Calculated properties

At the r2SCAN level, Ti2Zn5Sn [Pbam] shows a second-order elastic constant C11 of 199 GPa, a second-order elastic constant C12 of 51.5 GPa, a second-order elastic constant C13 of 73.9 GPa, a second-order elastic constant C22 of 200 GPa, a second-order elastic constant C23 of 74.9 GPa and a second-order elastic constant C33 of 188 GPa. At the r2SCAN+U level, monoclinic Fe2GaO4 [No. 15] shows a second-order elastic constant C44 of 71.2 GPa, a second-order elastic constant C55 of 95.9 GPa, a second-order elastic constant C66 of 87.0 GPa, a second-order elastic constant C15 of 2.4 GPa, a second-order elastic constant C25 of -2.8 GPa and a second-order elastic constant C35 of 3.1 GPa. At the r2SCAN level, tetragonal Ni3Zn [No. 139] shows a second-order elastic constant C11 of 254 GPa, a second-order elastic constant C12 of 154 GPa, a second-order elastic constant C13 of 167 GPa, a second-order elastic constant C33 of 246 GPa, a second-order elastic constant C44 of 124 GPa and a second-order elastic constant C66 of 112 GPa. At the r2SCAN+rVV10 level, monoclinic C6H4N2O7U [No. 5] shows a second-order elastic constant C44 of 14.6 GPa, a second-order elastic constant C55 of 6.2 GPa, a second-order elastic constant C66 of 6.6 GPa, a second-order elastic constant C15 of 0.2 GPa, a second-order elastic constant C25 of -1.0 GPa and a second-order elastic constant C35 of -9.3 GPa. According to r2SCAN, rhombohedral Zr3Fe8Sn [No. 160] has a second-order elastic constant C11 of 261 GPa, a second-order elastic constant C12 of 95.1 GPa, a second-order elastic constant C13 of 83.0 GPa, a second-order elastic constant C33 of 263 GPa, a second-order elastic constant C44 of 72.0 GPa and a second-order elastic constant C14 of -13.0 GPa. According to r2SCAN, orthorhombic Hf3Ni4Ge2Si2 [No. 71] has a second-order elastic constant C11 of 324 GPa, a second-order elastic constant C12 of 125 GPa, a second-order elastic constant C13 of 101 GPa, a second-order elastic constant C22 of 310 GPa, a second-order elastic constant C23 of 94.2 GPa and a second-order elastic constant C33 of 352 GPa. At the r2SCAN+rVV10 level, triclinic C6H7N5O4S [No. 2] shows a second-order elastic constant C45 of 9.4 GPa, a second-order elastic constant C46 of 7.5 GPa and a second-order elastic constant C56 of 4.5 GPa. At the r2SCAN level, Ca2Pt2InGe3 [Cm] shows a second-order elastic constant C44 of 65.1 GPa, a second-order elastic constant C55 of 29.3 GPa, a second-order elastic constant C66 of 35.4 GPa, a second-order elastic constant C15 of -2.3 GPa, a second-order elastic constant C25 of 2.7 GPa and a second-order elastic constant C35 of 0.0 GPa.